Simulation summary

[r2SCAN] Rh4Ir (No. 87): average net Bader charge per Rh atom = 0.04 e, average net Bader charge per Ir atom = -0.15 e
[r²SCAN+U] CeSc(BO3)2 (No. 148): number of electrons in occupied 2p states per B atom = 1.0, occupied B 2p band centre relative to the VBM = -6.53 eV, number of electrons in occupied 2p states per O atom = 4.9, occupied O 2p band centre relative to the VBM = -4.84 eV